Calculated properties

With r²SCAN with spin–orbit coupling, we obtain for C15H15BrO3 [P2_1] a spin splitting of the valence band of 1 meV and a magnitude of the conduction-band spin splitting of 0.00 meV. Calculations on ZnGeTeO6 [P-31c] with r²SCAN with spin–orbit coupling yield a spin splitting of the valence band of 0.00 meV, a k-linear spin-splitting coefficient of the valence band of 0.00 eV Å, a magnitude of the conduction-band spin splitting of 0.00 meV and a conduction band spin splitting parameter α_c of 0.00 eV Å. Calculations on C18H10S2 [P21/c] with r²SCAN with spin–orbit coupling yield a spin splitting of the valence band of 0.00 meV, a k-linear spin-splitting coefficient of the valence band of 0.00 eV Å, a magnitude of the conduction-band spin splitting of 0.00 meV and a conduction band spin splitting parameter α_c of 0.00 eV Å. Calculations on Cs3AuTe2 [R-3c] with r²SCAN with spin–orbit coupling yield a spin splitting of the valence band of 0.00 meV, a k-linear spin-splitting coefficient of the valence band of 0.00 eV Å, a magnitude of the conduction-band spin splitting of 0.00 meV and a conduction band spin splitting parameter α_c of 0.00 eV Å. With r²SCAN with spin–orbit coupling, we obtain for Pb2CsO4 [R3m] a spin splitting of the valence band of 7 meV and a magnitude of the conduction-band spin splitting of 0.00 meV. With r²SCAN with spin–orbit coupling, we obtain for Lu2(CN2)3 [R32] a spin splitting of the valence band of 6 meV and a magnitude of the conduction-band spin splitting of 39 meV. With r²SCAN with spin–orbit coupling, we obtain for Na10Be4Si4O17 [P-43m] a spin splitting of the valence band of 0.00 meV and a magnitude of the conduction-band spin splitting of 0.00 meV. Calculations on Pb3O6S [P2_1/m] with r²SCAN with spin–orbit coupling yield a spin splitting of the valence band of 0.00 meV, a k-linear spin-splitting coefficient of the valence band of 0.00 eV Å, a magnitude of the conduction-band spin splitting of 0.00 meV and a conduction band spin splitting parameter α_c of 0.00 eV Å.